{"compound": "Ca8NiAg2", "space_group": "C2/m", "method": "r2SCAN", "plasma frequency [eV]": 3.09, "rms Fermi velocity [×10⁵ m/s]": 4.08, "resistivity times mean free path [×10⁻¹⁶ Ω m²]": 22.9, "lowest plasma frequency [eV]": 2.72, "highest plasma frequency [eV]": 3.52, "resistivity times mean free path along best axis [×10⁻¹⁶ Ω m²]": 18.3}
{"compound": "monoclinic PtRhSe4", "space_group": "No. 12", "method": "r²SCAN+rVV10", "electrons per atom (filled shells, Pt 5d)": 8.4, "band centre from the Fermi level (filled shells, Pt 5d) [eV]": -3.99, "electrons per atom (filled shells, Rh 4d)": 8.0, "band centre from the Fermi level (filled shells, Rh 4d) [eV]": -2.54, "electrons per atom (filled shells, Se 4p)": 4.2, "band centre from the Fermi level (filled shells, Se 4p) [eV]": -3.47}
{"compound": "monoclinic Y2Cr2C3", "space_group": "No. 12", "method": "r2SCAN", "electrons per atom (filled shells, Y 4d)": 2.0, "electrons per atom (filled shells, Cr 3d)": 4.9, "band centre from the Fermi level (filled shells, Cr 3d) [eV]": -2.47, "electrons per atom (filled shells, C 2p)": 3.2, "band centre from the Fermi level (filled shells, C 2p) [eV]": -3.18}
{"compound": "Sc2MgIn5", "space_group": "Pbam", "method": "r2SCAN", "interband ε2 (3 eV)": 14, "interband ε2 (5 eV)": 7.1}
{"compound": "orthorhombic Sr2CaSnH2", "space_group": "No. 63", "method": "r²SCAN+rVV10 shifted to the HSE06 gap", "refractive index at 589 nm (along a)": 2.40, "refractive index at 589 nm (along b)": 3.64, "refractive index at 589 nm (along c)": 2.44}
{"compound": "tetragonal WIr8", "space_group": "No. 139", "method": "r2SCAN", "elastic constant (C11) [GPa]": 697, "elastic constant (C12) [GPa]": 153, "elastic constant (C13) [GPa]": 258, "elastic constant (C33) [GPa]": 613, "elastic constant (C44) [GPa]": 277, "elastic constant (C66) [GPa]": 183}
{"compound": "tetragonal HfNiAl5", "space_group": "No. 123", "method": "r2SCAN", "volume [Å³ per atom]": 15.9}
{"compound": "monoclinic YSeF", "space_group": "No. 11", "method": "r2SCAN", "distance to the next valence band [eV]": 0.18}
{"compound": "monoclinic Ba2Hg(BO3)2", "space_group": "No. 12", "method": "r2SCAN", "electron mass (along b) [m_e]": 0.38, "electron mass (at 14° from the normal to the ab plane) [m_e]": 0.58, "electron mass (at 14° from a) [m_e]": 1.2}
{"compound": "orthorhombic CaYb2O4", "space_group": "No. 62", "method": "r²SCAN shifted to the HSE06 gap", "onset of direct absorption at 1 per μm [eV]": 4.76, "calculated onset above band gap [eV]": 0.19, "onset of direct absorption at 10 per μm [eV]": 4.87, "direct absorption at 589 nm [per μm]": 0.00, "efficiency of an ideal solar cell 0.5 μm thick by direct absorption [%]": 0.0}
{"compound": "tetragonal Nb2FePd", "space_group": "No. 123", "method": "r2SCAN", "unscreened plasma energy of free electrons [eV]": 5.20, "least unscreened plasma energy over polarisations [eV]": 4.35, "lowest plasmon [eV]": 12.11, "plasmonic quality −ε1/ε2 at 633 nm": 0.21, "sunlight absorbed by an opaque piece [%]": 35, "daylight through a 10 nm film [%]": 19}
{"compound": "tetragonal Sr5Pd2In", "space_group": "No. 140", "method": "r2SCAN", "elastic constant (C11) [GPa]": 44.3, "elastic constant (C12) [GPa]": 27.6, "elastic constant (C13) [GPa]": 19.7, "elastic constant (C33) [GPa]": 45.9, "elastic constant (C44) [GPa]": 19.3, "elastic constant (C66) [GPa]": 21.1}